When MeSO3H adsorbed on bare Co(0001) (non-dissociative adsorption, θ = 1.19 nm⁻²) is calculated with rev-vdW-DF2 (remark: at best metastable, as a reacted form is lower in r2SCAN+rVV10), the shortest bond from adsorbate O to surface Co is 2.11 Å.